Task: estimate the TASK result for a near-interface Ga dangling bond (3 × N back bonds) with NH2 added, Si3N4 on polar Al0.25Ga0.75N faces (0.6 Å deep in Al0.25Ga0.75N, measured from interface 1, its cation face (0001) adjoining Si3N4) (remark: one site in one model; shallow levels aren't counted; a lower structure may be missing; the passivant also bonds to other atoms; the carrier is trapped on other atoms nearby; its depth differs with its charge).
Answer: equilibrium charge state with EF = E_VBM of Al0.25Ga0.75N 1 e and equilibrium charge state with EF at the conduction band edge of Al0.25Ga0.75N 0.00 e